Calculated properties

compound  space group  system  functional  surface energy [J/m²]
K2MoO3S  C2/m  (001) surface, ending in S over O  r2SCAN meta-GGA  0.17